DFT-HSE06 run on monoclinic hafnium oxide (P2_1/c), bromine dopant on an oxygen site, O site surrounded by 3 Hf atoms averaging 2.08 Å away, m_tot(q = +1) = 0 μB, m_tot(q = 0) = 1 μB (remark: the host also self-traps holes; such energies were too low in their lab check) finished: vertical emission energy for radiative capture of a hole by the defect in charge state 0 = 4.30 eV
r2SCAN+rVV10 run on amorphous SiBCN network in which 8% of the atoms are hydrogen (simulation cell Si28B24N54C8H10), reaction B-C + H2O → B-OH + H-C of one molecule with one B-C bond, at one 1.6 Å bond picked as typical, with the attacked B bonded to 2 N and 1 C, and the leaving C to 4 B at angles of 108°, 118° and 119° to the bond, before the molecule comes (remark: the glass is a bond-switching model) finished: net Bader charge of the boron atom under attack = 2.16 e, Bader charge on the leaving C atom = -2.48 e
r2SCAN+rVV10 run on Na adatom on free-standing 1H-MoS2 monolayer with a MoS_3 vacancy cut from the upper face, one Mo removed with three of its S neighbours, adsorbed from above finished: Bader charge of Na = 0.89 e, site-projected moment of Na (Hirshfeld scheme) = 0.01 μ_B, total spin magnetic moment = 1 μ_B, shortest Na–S distance d_min = 2.95 angstrom, shortest Na–Mo distance d_min = 3.25 angstrom
r2SCAN with semicore states run on amorphous In-Zn-O with In:Zn = 1:5, O atom (bonded to 4 Zn at 1.93 to 1.99 Å), melt-quench model no. 2, without defects (remark: such values missed their lab check; a learned potential made the glass) finished: ¹⁷O C_Q = 1.57 MHz
DFT-r2SCAN run on F_O in amorphous In-Ga-Zn-O (In:Ga:Zn = 1:3:6) (remark: a learned potential made the glass; not checked against measurements) finished: intersite standard deviation of the energy change on filling the oxygen vacancy (per ½F2 consumed, vacant site charge 0, filled site charge +1, ε_F at the CBM) = 0.31 eV, intersite standard deviation of the energy change on filling the oxygen vacancy (per ½F2 consumed, vacant site charge +2, filled site charge +1, ε_F at the CBM) = 0.30 eV
LAK on r2SCAN geometries run on tetragonal SnO2 (P42/mnm) doped with 8.6×10²⁰ cm⁻³ F (1.56% of the O sites), periodic neutral impurities, r2SCAN lattice of the undoped host, spin-orbit coupling neglected (remark: not checked against measurements) finished: number of conduction electrons per impurity atom = 1
r2SCAN on HSE06 geometries run on quartz-type germanium dioxide, fluorine dopant on an oxygen site, charge 0, spin 1/2, about C1 symmetry, nucleus: O with 2 Ge at 1.73 to 1.78 Å, 1.78 Å from the atom with the most spin (remark: this charge is never the stable one) finished: ¹⁷O quadrupole coupling constant = -7.30 MHz, Voronoi spin population of the atom = 0.085 electrons
ωB97M-V/C-PCM//B3LYP-D4 run on H3O⁺-assisted hydrolysis of SiF3–OSi(OH)2F (a cluster mimicking SiO2) at the Si–O bond in water, associative attack at 1 molar etchant, with 3 more water molecules included explicitly (remark: this method missed its lab check; probably too high, as the hydronium must stay beside the bond) finished: effective activation Gibbs energy at 25 °C (maximum rise above the lowest preceding minimum, reactants included) = 89.2 kJ mol⁻¹, log10 of the Eyring rate constant per bond (s⁻¹) at 25 °C and 1 M etchant = -2.8